Computed values

Task: estimate the r2SCAN result for the (010) Ru2GdSi surface (Cmcm).
Answer: E_surf 1.7 J/m^2

Task: estimate the r2SCAN result for Cu2PoO4 (I41/a).
Answer: volume 11 Å³ per atom

Task: estimate the r2SCAN+U result for NiPrF6 (P-1).
Answer: bulk modulus B 80 GPa

Task: estimate the HSE06 result for TiLu2O5 (Cmcm).
Answer: theoretical energy gap 4.8 eV

Task: estimate the r2SCAN result for Fe3Zr3SiP2 (P-62m).
Answer: maximum atomic magnetic moment μ_max 2.22 μB, saturation magnetization 0.00 T, magnitude of the spin polarisation P at the Fermi energy 0.00 % and energy of the lowest non-ferromagnetic order relative to the ferromagnetic state -106 meV per magnetic atom

Q: What does r2SCAN give for Rh3Ga2Sn (P4/mmm)?
A: The magnetization M is 0.0 μB per atom.

Q: What does r2SCAN give for the (331) Al3InN4 surface (P-43m) (remark: may be polar)?
A: The E_surf is 2.5 J/m^2.

Q: What does r2SCAN give for BiGa4AgRh2Ni3 (Cmcm) (remark: with spin-orbit coupling)?
A: The energy relative to the most stable decomposition products is 89 meV/atom.

Q: What does r2SCAN give for TlAgMgCdSe4 (I-4)?
A: The magnetization M is 0.0 μB per atom.

Task: estimate the r2SCAN+rVV10 result for In2PdI8 (C2/m).
Answer: volume 41 Å³ per atom

Q: What does r2SCAN give for zinc titanium nitride (Pna21)?
A: The volume is 12 Å³ per atom.

Task: estimate the r2SCAN+U result for K2CuV2O8 (P21).
Answer: crystal density 2.92 g/cc and energy relative to the most stable decomposition products 73 meV/atom

Task: estimate the the study of a defect (r2SCAN, against HSE06's band edges) result for a substitutional N impurity at the O site in Cu2SrO2 (I41/amd).
Answer: defect formation energy for a midgap Fermi level, minimized over the allowed atomic chemical potentials 3.10 eV

Q: What does r2SCAN+rVV10 give for MgAl2GeSb4 (I-42m)?
A: The elastic shear modulus is 26 GPa and the Young's modulus E is 67 GPa.

Q: What does r2SCAN give for the (100) surface of MgZn3As3 (Imm2)?
A: The E_surf is 0.5 J/m^2.

Task: estimate the PBEsol result for Cu at infinite dilution in NbTaC (P3m1).
Answer: dilute heat of solution of Cu 2.81 eV, solution enthalpy ΔH_sol of Cu at the solid solubility limit 2.81 eV, volume change per Cu solute atom -3.7 Å³ and excess of the dissolution enthalpy at saturation over its element-referenced value 0.00 eV